Calculated properties

* monoclinic FeZnPBr (Pm), -0.8% biaxial strain in the (100) plane: DFT (PBE) magnetic moment 0.0 μB per atom
* orthorhombic ordered MnSe0.75Te0.25 (Pmm2), -3.6% uniaxial strain along [100], other dimensions held: r2SCAN meta-GGA magnetic moment 0.0 μB per atom